First-principles data

Crystal, Symmetry, Theory, Result
tetragonal Nb14AlSn, P4/mmm, r2SCAN meta-GGA, mean Bader basin volume (Nb) 17.9 Å³; mean Bader basin volume (Al) 16.5 Å³; mean Bader basin volume (Sn) 22.9 Å³
cubic Cs4CdU3O12, Im-3m, r2SCAN meta-GGA, field gradient Vzz (Cs) 3.72 ×10²¹ V/m²; field gradient's asymmetry (Cs) 0.00; quadrupole coupling size (Cs) 0.309 MHz; highest NQR line (Cs) 0.066 MHz; field gradient Vzz (Cd) 0.00 ×10²¹ V/m²; field gradient Vzz (U) 27.1 ×10²¹ V/m²
monoclinic PdGa2Sn, P21/m, r2SCAN meta-GGA, quadrupole coupling size (Ga) 19.7 MHz; highest NQR line (Ga) 10.7 MHz; field gradient Vzz (Sn) -10.1 ×10²¹ V/m²; field gradient's asymmetry (Sn) 0.48
hcp Ir, -, r2SCAN meta-GGA, resistivity times mean free path along worst axis 4.82 ×10⁻¹⁶ Ω m²
Sr2PdRhN2, Pmmm, r2SCAN meta-GGA, field gradient Vzz (Sr) -4.19 ×10²¹ V/m²; field gradient's asymmetry (Sr) 0.42; quadrupole coupling size (Sr) 30.9 MHz; highest NQR line (Sr) 5.08 MHz; field gradient Vzz (Rh) -15.3 ×10²¹ V/m²; field gradient's asymmetry (Rh) 0.16
Mg8In2Ga, C2/m, r2SCAN meta-GGA, nearest neighbours (Mg–Ga) 3.04 Å; nearest neighbours (Mg–In) 3.06 Å; nearest neighbours (Mg–Mg) 3.06 Å
orthorhombic TlSr2ScO5, Ima2, r2SCAN meta-GGA, electron density of states mass 0.57 m_e; effective density of conduction states at 300 K 1.1e+19 per cm³; distance to the next conduction band 1.73 eV; hole mass 1.3 m_e; hole density of states mass 3.0 m_e; effective density of valence states at 300 K 1.3e+20 per cm³
orthorhombic Sc5PdPt2, Pbam, r2SCAN meta-GGA, colour CIELAB (L*) 74; colour CIELAB (a*) 3; colour CIELAB (b*) 13; colour CIELAB (C*) 13